Calculated properties

amorphous InGaZnO4 of low density (5.24 g/cm³), defect-free, quenched sample 7 by LAK ΔSCF on r2SCAN geometries (remark: such values missed their lab check; a learned potential made the glass) => change in the average core-level separation E_b(O 1s) − E_b(In 3d) compared with the In₂O₃ crystal 0.32 eV, change in the average O 1s − Ga 2p binding energy difference relative to crystalline β-Ga₂O₃ -0.10 eV, change in the average core-level separation E_b(O 1s) − E_b(Zn 2p) compared with the ZnO crystal -0.07 eV